DFT results

[r2SCAN+rVV10] Ge₂SiO₆ in C2/m: bulk modulus = 96 GPa